Compound  Space group  Case  Theory  Remark  Result  measured
L12 TaRh<sub>3</sub>  Pm-3m  +2.4% strain along [001], no Poisson relaxation  hybrid DFT (HSE06)  -  lowest ω<sub>opt</sub>(Γ) (< 0 if imaginary) 109.5 cm-1  -
silver hexafluorophosphate  Fm-3m  -  DFT-PBEsol  -  lowest ω<sub>opt</sub>(Γ) (< 0 if imaginary) -51.10 cm-1; average electronic part of the relative permittivity 1.939; n<sub>∞</sub> (orientational average) 1.392; refractive index difference n<sub>e</sub> − n<sub>o</sub> 0.000  -
Pt<sub>2</sub>AgGa<sub>2</sub>  P-3m1  -  DFT (r2SCAN)  -  lowest ω<sub>opt</sub>(Γ) (< 0 if imaginary) 69.47 cm-1  -
LaFe2C2  I4/mmm  +1.5% biaxial strain in the (001) plane  hybrid DFT (HSE06)  -  lowest ω<sub>opt</sub>(Γ) (< 0 if imaginary) 107.0 cm-1  -
Al<sub>2</sub>BP<sub>2</sub>As  P3m1  -  PET-MAD-S 1.6+D3(BJ) (machine-learned potential)  -  lowest ω<sub>opt</sub>(Γ) (< 0 if imaginary) 100.8 cm-1  -
NiPt  R-3m  -  CHGNet 0.3.0 (machine-learned potential)  -  lowest ω<sub>opt</sub>(Γ) (< 0 if imaginary) -35.67 cm-1  -
GaAlPSb  P-4m2  -  PET-MAD-S 1.6+D3(BJ) (machine-learned potential)  -  lowest ω<sub>opt</sub>(Γ) (< 0 if imaginary) 57.96 cm-1; average κ<sub>L</sub> at 300 K 23.36 W/m-K; lattice thermal conductivity perpendicular to the c axis at 300 K 26.75 W/m-K; lattice thermal conductivity parallel to c (300 K) 16.57 W/m-K; average κ<sub>L</sub> at 300 K (isotopically pure) 23.98 W/m-K  -
W<sub>3</sub>MoS<sub>4</sub>Te<sub>4</sub>  P3m1  -  rVV10  -  lowest ω<sub>opt</sub>(Γ) (< 0 if imaginary) 14.25 cm-1  -
MgScCu4  F-43m  -1% uniaxial strain along [111]  hybrid DFT (HSE06)  -  lowest ω<sub>opt</sub>(Γ) (< 0 if imaginary) 106.6 cm-1  -
cinnabar mercury telluride  -  +1.2% [11-20]/[0001] shear strain  MACE-MPA-0 (machine-learned potential)  -  lowest ω<sub>opt</sub>(Γ) (< 0 if imaginary) 23.48 cm-1  -
MnSnF6  Fm-3m  -  PET-OMat-S (machine-learned potential)  not the ground state  lowest ω<sub>opt</sub>(Γ) (< 0 if imaginary) -28.87 cm-1  -
germanium diselenide  I-42d  (110) biaxial strain, ε<sub>∥</sub> = +3%, ε<sub>⊥</sub> = 0  DFT (r2SCAN)  -  lowest ω<sub>opt</sub>(Γ) (< 0 if imaginary) 52.10 cm-1; average electronic part of the relative permittivity 6.224; n<sub>∞</sub> (orientational average) 2.495  unstrained GeSe2 (phase not stated): refractive index 3.32 (at 589 nm, greatest principal value)